At the HSE06 hybrid DFT level, the (10-12) surface of Cs6K3AlSb4 (P63/mmc) (ending in half a plane of Cs over Sb, 2 K, Cs, 2 Cs, K, Al, 2 Cs, 2 Sb and 2 Sb, from the bulk band edges) shows an ionization potential of 2.39 eV.
At the r2SCAN with HSE06 band edges level, Pm incorporated on the Ga sublattice (Pm$_{Ga}$) in ordered Ga$_{1.75}$Al$_{0.25}$O$_3$ (P$\bar{1}$, no. 2) (site 2i at 0.28 0.04 0.04) shows a full width at half maximum of the emission band at room temperature for electron capture at charge +1 of 0.68 eV.
At the r2SCAN meta-GGA level, W$_{i}$ diffusion in zircon-type hafnium(IV) silicate (+2 charge state, unpaired electrons: 2) shows a migration energy barrier along the [0 0 1] direction of 1.13 eV and an upper-bound migration barrier for 3D percolation of 3.29 eV.
At the r2SCAN meta-GGA level, a (10$\bar{1}$0) slab of quartz-type boron arsenate (P3$_1$21, no. 152) (outermost layer O, subsurface a half-occupied layer of O, B (out of BAs), As (out of BAs), a half-occupied layer of O, O and O, from the bulk band edges) shows an ionization potential of 9.77 eV.
At the r2SCAN meta-GGA level, a (110) slab of AuCu3-type MgPd$_3$ (outermost layer a half-occupied layer of Pd, subsurface MgPd) shows an E$_{vac}$ − E$_F$ of 4.47 eV.
According to r2SCAN+rVV10, a self-trapped hole in calcium selenogallate (I422, no. 97) (remark: no self-trapped carrier was found) has a stabilisation energy of the self-trapped state of 0.00 eV.
At the r2SCAN meta-GGA level, the (100) surface of VPt3 (Pm-3m) (ending in VPt over 2 Pt and, on the other side, ending in 2 Pt over VPt) shows a γ$_{avg}$ of 2.36 J m⁻² and a mean tensile surface stress averaged over in-plane directions of 2.5 N/m.
According to r2SCAN+rVV10, a neutral Ga monovacancy (V$_{Ga}$) in Ga$_2$AlSb$_3$ (gallium aluminum antimonide) (I$\bar{4}$m2, no. 119) (Ga-rich) has a formation energy of the unrelaxed defect of 3.01 eV.
According to r2SCAN meta-GGA, lutetium aluminium garnet (Ia$\bar{3}$d, no. 230) has an energy above the hull (EAH) of 0.0 meV atom⁻¹, a cohesive energy E$_c$ of 6.81 eV/atom and a ρ$_{calc}$ of 6.72 g/cm3. As measured, it has a density of 6.67 g/cm³ (garnet).
At the r2SCAN+rVV10 with HSE06 band edges level, a Cs monovacancy (V$_{Cs}$) in CsTmS$_2$ (cesium thulium sulfide) (R$\bar{3}$m, no. 166) (remark: further charges may be stable) shows a ZPL energy for electron capture by the 0 charge state of 2.64 eV, a d$_{FC}$ (electron capture, initial charge state 0) of 0.55 eV, an average phonon energy for electron capture in charge state 0 of 24 meV, a lower-bound Huang-Rhys factor for capture of an electron by the defect with charge 0 of 23.2, a classical barrier height E$_b$ for radiationless electron capture at defect charge 0 of 1.99 eV and a vertical emission energy for radiative electron capture by the 0 state of 2.09 eV.
According to HSE06 hybrid DFT, a native Al interstitial (Al$_{i}$) in BaAl$_4$S$_7$ (barium aluminum sulfide) (Pmn2$_1$, no. 31) (remark: further charges may be stable) has a (3+/2+) defect level above the top of the valence band of 1.17 eV, a (3+/2+) defect level below the bottom of the conduction band of 2.99 eV, a (2+/+) defect level above the top of the valence band of 1.99 eV and a (2+/+) defect level below the bottom of the conduction band of 2.17 eV.
At the HSE06 hybrid DFT level, Al on Hf's site next to interstitial Cu in monoclinic HfO2 (P21/c) (remark: the host may rearrange around Al_Hf(+1)) shows an E$_b$ for Fermi level at the host's own trapped hole's level (energy cost of separating the pair) of 0.88 eV.
At the r2SCAN meta-GGA level, a (110) slab of CoPd$_2$Se$_2$ (cobalt palladium selenide) (Ibam, no. 72) (outermost layer Se, subsurface Pd and, on the other side, outermost layer 2 Pd, subsurface Se) shows a γ$_{avg}$ of 0.91 J m⁻² and a mean tensile surface stress averaged over in-plane directions of 0.4 N/m.
According to HSE06 hybrid DFT, the (010) surface of KLiYF5 (P21/c) (ending in F over K, F, F and F, from the bulk band edges) has an ionization potential of 9.41 eV.
According to HSE06 hybrid DFT, the (010) surface of MgSnN2 (Pna21) (ending in MgSnN2 over MgSnN2, pattern: 1 of 2 that end so, from the bulk band edges) has an ionization potential of 6.03 eV.
According to r2SCAN meta-GGA, a (100) slab of Ca$_5$Pt$_4$Au intermetallic (P4/mmm, no. 123) (outermost layer Au (out of Pt$_4$Au), subsurface 5 Ca) has an E$_{vac}$ − E$_F$ of 3.40 eV.